{"compound": "SiO2 on Si(001) under 1.5% biaxial compression", "system": "Si dangling bond (backed by three Si, a model of the Pb1 centre) near the interface, depth in Si = 1.0 Å, relative to interface 1", "method": "HISS", "remark": "one site in one model; the same calculation in HSE06 failed its lab check", "(+1/0) charge transition level above the Si VBM [eV]": 0.11}
{"compound": "interstitial hydrogen near the interfaces of a HfO2/SiO2 bilayer dielectric on Si(001)", "system": "Δz = 0.7 Å into Si from interface 1 (top (001) face, Si against SiO2), 2 Si bonded in the +1 state, 1 Si in the -1 state", "method": "r²SCAN", "remark": "one site in one model; the same calculation in HSE06 missed its lab check", "(+1/-1) charge transition level above the Si VBM [eV]": 0.66}